Computed values

compound	symmetry	method	slope of Eg versus pressure [meV/GPa]	calculated dE_g/d ln V [eV]	calculated logarithmic volume derivative of the minimum direct bandgap [eV]	bulk modulus −V(∂P/∂V) [GPa]
tetragonal SrAs₂F₁₂	I-42d	r2SCAN	-29.5	0.20	0.09	6.6
monoclinic KSbP₂S₆	P2₁	r2SCAN	-62.5	0.90	0.90	14.4